bare Mo(110), Cl atom (in ClW; bonded to W) of reacted WCl5 (split into ClW (on Mo) and 4 × Cl (on Mo)), coverage 0.89 per nm² by r2SCAN ΔSCF on r2SCAN+rVV10 geometries (remark: not checked against measurements; other products may be lower; a charge-transfer final state, so the main line may lie higher) => Cl 2p3/2 BE shift (after adding the work function of the surface without adsorbates, reference: Cl attached to H in HCl vapor) -4.40 eV, final-state contribution to the Cl 2p3/2 core-level shift relative to Cl bonded to H in gas-phase HCl, with the work function of the adsorbate-free surface added -3.69 eV
oxygen vacancy in amorphous mixed In–Ga oxide, metal ratio In:Ga = 1:5, averaged over 15 O sites, each coordinated by 3 Ga by HSE06 (remark: a learned potential made the glass; not checked against measurements; the RPA puts such levels lower in energy) => (0/+2) transition level below the conduction band 0.12 eV